First-principles data

ZnO, pair made of a silver-on-zinc substitution and a tin-on-zinc substitution, charge +2, spin 1/2, about C1 symmetry, nucleus: Zn with 4 O at 1.96 to 1.98 Å, 3.47 Å from the atom with the most spin | r²SCAN on HSE06 geometries (remark: the sign means little, as η is near 1) | quadrupole coupling eQVzz/h of ⁶⁷Zn: 1.79 MHz
alpha-Al2O3 (space group R-3c, #167), pair made of a nitrogen-on-oxygen substitution and a zinc-on-aluminum substitution, charge +1, spin 1/2, about C1 symmetry, nucleus: Zn with 4 O at 1.84 to 2.01 Å and 1 N at 2.22 Å, part of the defect, 2.22 Å from the atom with the most spin | PBEsol on HSE06 geometries (remark: this charge is never the stable one) | quadrupole coupling eQVzz/h of ⁶⁷Zn: -27.1 MHz | net spin on the atom (in its Voronoi cell): 0.041 electrons